compound, space group, case, theory, remark, result
AlB₇N₄P₄, Cm, -, HSE06+D3(BJ), -, DOS within ~0.4 eV of EF 0.045 states/eV per atom
intermetallic CrPt₆Au, P4/mmm, "Ga dopant on a Pt site (next to 4 Au and 8 Pt), 1 in 24", r²SCAN+rVV10, -, DOS within ~0.4 eV of EF 0.947 states/eV per atom; electron spin polarization in an energy window around EF 27.72 %; largest atomic spin magnetic moment 2.892 μ_B
intermetallic Ir₂Ga₉, Pc, "Ge dopant on a Ga site (site 4 of 9), 1 in 36", HSE06, -, DOS within ~0.4 eV of EF 0.173 states/eV per atom
intermetallic LaRh₆In₅, Cmmm, "neutral In monovacancy (site 3 of 3), 36-atom cell", r2SCAN, -, DOS within ~0.4 eV of EF 0.356 states/eV per atom
zirconium titanium nickel silicide Zr₃Ti₄NiSi₈, Pm, "neutral interstitial Ni, 32-atom cell", r²SCAN+rVV10, "doubtful: the average over energy may be far from the value at the Fermi level itself, and can even change the other way", DOS within ~0.4 eV of EF 0.413 states/eV per atom
intermetallic Ta₂Sn, I4/mmm, "Ti dopant on a Ta site, 1 in 18", PBEsol, -, DOS within ~0.4 eV of EF 0.524 states/eV per atom
hafnium germanide Hf₂Ge, I4/mcm, -, PBEsol+SOC, -, DOS within ~0.4 eV of EF 0.451 states/eV per atom
intermetallic Ir₂ZnAl, P4/mmm, -, r2SCAN, -, DOS within ~0.4 eV of EF 0.266 states/eV per atom
intermetallic PtTiAl₃, P3m1, -, r2SCAN, -, DOS within ~0.4 eV of EF 0.602 states/eV per atom
intermetallic Ti₂Pt₂Pd, P4/mbm, -, HSEsol, -, DOS within ~0.4 eV of EF 0.351 states/eV per atom
tungsten aluminum oxide WAlO₄, Cmmm, "Cd dopant on a W site, 1 in 4", WC, -, DOS within ~0.4 eV of EF 0.009 states/eV per atom
AsCu₃Se₄, I4̄2m, "Ag dopant on a Cu site (site 2 of 2), 1 in 12", rev-vdW-DF2, -, DOS within ~0.4 eV of EF 0.409 states/eV per atom